DFT results

PtZrS2Se2, ultrathin sheet, isotropic in-plane strain of -0.75% by DFT-r2SCAN => mean distance to the nearest neighbour 2.468 Å, height between the outermost atoms 3.219 Å, shortest distance from Zr to its first shell of neighbours 2.455 Å, longest distance from Zr to its first shell of neighbours 2.817 Å
monoclinic Al5In2PAs6 in Cm, No. 8, [100]–[010] shear strain: +3.6% by DFT-r2SCAN => mean distance to the nearest neighbour 2.457 Å, shortest distance from In to its first shell of neighbours 2.595 Å, longest distance from In to its first shell of neighbours 2.633 Å
trigonal AlGa2P3 in P3m1, No. 156, (0001) in-plane biaxial strain of +2.4%, no out-of-plane cell relaxation by DFT-PBEsol => mean distance to the nearest neighbour 2.380 Å, shortest distance from Ga to its first shell of neighbours 2.373 Å, longest distance from Ga to its first shell of neighbours 2.406 Å
trigonal Mo3Ti3C2N4 in P-3m1, No. 164, [11-20]–[1-100] shear strain: +3.6% by DFT-r2SCAN => mean distance to the nearest neighbour 2.151 Å, shortest distance from N to its first shell of neighbours 2.157 Å, longest distance from N to its first shell of neighbours 2.206 Å
trigonal SnZrS3Se in P3m1, No. 156, [1-100] axis strained by +1.5%, remaining dimensions unchanged by PBE+D3(BJ) => mean distance to the nearest neighbour 2.593 Å, shortest distance from S to its first shell of neighbours 2.553 Å, longest distance from S to its first shell of neighbours 2.607 Å
orthorhombic W5V2N7 in Amm2, No. 38, [010]–[001] shear strain: +1.5% by DFT-PBE => mean distance to the nearest neighbour 2.149 Å, shortest distance from V to its first shell of neighbours 2.137 Å, longest distance from V to its first shell of neighbours 2.159 Å
trigonal ZrSeTe in P3m1, No. 156, cell parameters taken from PtSeTe by PBE+D3(BJ) => mean distance to the nearest neighbour 2.643 Å, mean distance from the Zr site to its 6 nearest neighbours 2.679 Å
BiSbSe3, ultrathin sheet, uniaxial strain ε_xx = +2%, x ∥ shortest lattice vector by DFT-PBE => mean distance to the nearest neighbour 2.879 Å, height between the outermost atoms 6.920 Å, shortest distance from Bi to its first shell of neighbours 2.866 Å, longest distance from Bi to its first shell of neighbours 3.107 Å, transverse strain in the plane -0.523 %
rhombohedral RuMnO3 in R3c, No. 161, (0001) in-plane biaxial strain of +2%, no out-of-plane cell relaxation by DFT-PBE => mean distance to the nearest neighbour 1.998 Å, shortest distance from O to its first shell of neighbours 1.982 Å, longest distance from O to its first shell of neighbours 2.137 Å
rhombohedral TaHfC2 in R-3m, No. 166, (0001) in-plane biaxial strain of -1.5%, no out-of-plane cell relaxation by DFT-PBE => mean distance to the nearest neighbour 2.245 Å, shortest distance from Hf to its first shell of neighbours 2.272 Å, longest distance from Hf to its first shell of neighbours 2.294 Å
trigonal ZnMgTe2 in P3m1, No. 156, (0001) in-plane biaxial strain of +2%, no out-of-plane cell relaxation by DFT-PBE => mean distance to the nearest neighbour 2.747 Å, shortest distance from Zn to its first shell of neighbours 2.704 Å, longest distance from Zn to its first shell of neighbours 2.767 Å
trigonal GaBP2 in P3m1, No. 156, (0001) in-plane biaxial strain of +2%, no out-of-plane cell relaxation by DFT-PBEsol => mean distance to the nearest neighbour 2.095 Å, shortest distance from P to its first shell of neighbours 1.983 Å, longest distance from P to its first shell of neighbours 2.350 Å
orthorhombic Sb2SiO5 in Imm2, No. 44, cell parameters taken from Sb2CO5 by PBE+D3(BJ) => mean distance to the nearest neighbour 1.842 Å, mean distance from the Si site to its 3 nearest neighbours 1.542 Å
rhombohedral NbTaK2O6 in R3m, No. 160, (0001) in-plane biaxial strain of +4.5%, no out-of-plane cell relaxation by DFT-PBE => mean distance to the nearest neighbour 2.083 Å, shortest distance from O to its first shell of neighbours 1.897 Å, longest distance from O to its first shell of neighbours 2.284 Å
arsenic, ultrathin sheet, isotropic in-plane strain of -2% by DFT (LDA) => mean distance to the nearest neighbour 2.449 Å, height between the outermost atoms 2.413 Å, shortest distance from As to its first shell of neighbours 2.449 Å, longest distance from As to its first shell of neighbours 2.470 Å
triclinic WHfGeSiO8 in P-1, No. 2, cell parameters taken from HfPbGeSiO8 by DFT-r2SCAN => mean distance to the nearest neighbour 1.877 Å, mean distance from the W site to its 6 nearest neighbours 2.033 Å
monoclinic TaNb2TiC4 in P2/m, No. 10, [010] axis strained by +3.6%, remaining dimensions unchanged by DFT-r2SCAN => mean distance to the nearest neighbour 2.213 Å, shortest distance from Ti to its first shell of neighbours 2.200 Å, longest distance from Ti to its first shell of neighbours 2.248 Å
rhombohedral Ti2CO in R-3m, No. 166, cell parameters taken from Hf2CO by DFT-PBE => mean distance to the nearest neighbour 2.263 Å, mean distance from the Ti site to its 6 nearest neighbours 2.317 Å
2H-tin disulfide in P-3m1, No. 164, (0001) in-plane biaxial strain of +1.6%, no out-of-plane cell relaxation by PBE+D3(BJ) => mean distance to the nearest neighbour 2.600 Å, shortest distance from S to its first shell of neighbours 2.600 Å, longest distance from S to its first shell of neighbours 2.600 Å
Ga3AlN4 in Pm, +1.5% shear strain between [010] and [001] by DFT-PBEsol => mean distance to the nearest neighbour 1.917 Å, shortest distance from N to its first shell of neighbours 1.895 Å, longest distance from N to its first shell of neighbours 1.961 Å
Sr2RuSnO6 in I4/m, +1% biaxial strain in the (100) plane, other dimensions held by DFT-PBE (remark: not the ground state) => mean distance to the nearest neighbour 2.145 Å, shortest distance from Ru to its first shell of neighbours 1.997 Å, longest distance from Ru to its first shell of neighbours 2.051 Å
antimony(III) telluride, ultrathin sheet, isotropic in-plane strain of +2% by DFT-PBE => mean distance to the nearest neighbour 3.073 Å, height between the outermost atoms 7.270 Å, shortest distance from Sb to its first shell of neighbours 3.038 Å, longest distance from Sb to its first shell of neighbours 3.210 Å
rhombohedral PbGeCSe in R3m, No. 160, cell parameters taken from PbSnCSe by rev-vdW-DF2 => mean distance to the nearest neighbour 2.460 Å, mean distance from the Ge site to its 3 nearest neighbours 2.147 Å
Mo5TiN6 in P-3m1, on the lattice of Hf5TiN6 by DFT-PBE => mean distance to the nearest neighbour 2.197 Å, mean distance from the Mo site to its 6 nearest neighbours 2.259 Å
tetragonal GeAs2S2Te2 in I-4m2, No. 119, cell parameters taken from GeSb2S2Te2 by DFT-PBE => mean distance to the nearest neighbour 2.773 Å, mean distance from the As site to its 6 nearest neighbours 2.891 Å
hexagonal NbZrN2 in P-6m2, No. 187, cell parameters taken from TiNbN2 by DFT-PBEsol => mean distance to the nearest neighbour 2.136 Å, mean distance from the Zr site to its 6 nearest neighbours 2.183 Å
trigonal In6SbAs2P3 in P31m, No. 157, (0001) in-plane biaxial strain of +2%, no out-of-plane cell relaxation by DFT-PBE => mean distance to the nearest neighbour 2.657 Å, shortest distance from As to its first shell of neighbours 2.676 Å, longest distance from As to its first shell of neighbours 2.719 Å
tetragonal PdCoMn2 in P4/mmm, No. 123, [001] axis strained by +2%, remaining dimensions unchanged by DFT-PBEsol => mean distance to the nearest neighbour 2.533 Å, shortest distance from Co to its first shell of neighbours 2.492 Å, longest distance from Co to its first shell of neighbours 2.492 Å
Si2P2O in Cmc21, +2% biaxial strain in the (001) plane, other dimensions held by DFT-PBE => mean distance to the nearest neighbour 1.914 Å, shortest distance from O to its first shell of neighbours 1.688 Å, longest distance from O to its first shell of neighbours 1.688 Å
rhombohedral Ga2PSb in R3m, No. 160, cell parameters taken from In2PSb by DFT-PBE => mean distance to the nearest neighbour 2.625 Å, mean distance from the Ga site to its 4 nearest neighbours 2.731 Å
LaCN2Cl in P21/m, +4.5% biaxial strain in the (001) plane, other dimensions held by DFT-PBEsol => mean distance to the nearest neighbour 1.865 Å, shortest distance from La to its first shell of neighbours 2.567 Å, longest distance from La to its first shell of neighbours 2.742 Å
tetragonal Hf2SrBaO6 in P4/mmm, No. 123, (001) in-plane biaxial strain of +1.6%, no out-of-plane cell relaxation by DFT-PBE => mean distance to the nearest neighbour 2.267 Å, shortest distance from Hf to its first shell of neighbours 2.057 Å, longest distance from Hf to its first shell of neighbours 2.116 Å